Computed values

## cubic Ni [Fm-3m], step running along the [011] direction on the (100) facet, obtained from the unreconstructed stepped (11 -1 1) surface with single-layer steps and 13.5 Å terraces
r2SCAN+rVV10 on rescaled PBEsol geometries results
remark: this method missed its lab check
step formation energy per period: 180 meV
step formation energy per length: 73.2 meV/Å